Simulation summary

monoclinic HfO2, Cu_{i} defect, charge +2, spin 1/2, about Ci symmetry, nucleus: Cu with 4 O at 1.90 to 1.91 Å and 2 Hf at 2.55 Å, part of the defect and with the most spin
functional: DD-PBE0 on HSE06 geometries
remark: not checked against measurements
copper-63 quadrupolar coupling constant: 15.5 MHz

4H-SiC, Cu_{Si} defect, 4H polytype, charge +1, spin 1, on the hexagonal site of Si, about C1 symmetry, nucleus: Cu with 4 C at 2.00 to 2.02 Å, part of the defect, 2.01 Å from the atom with the most spin
functional: PBEsol on HSE06 geometries
remark: not checked against measurements
copper-63 quadrupolar coupling constant: -32.6 MHz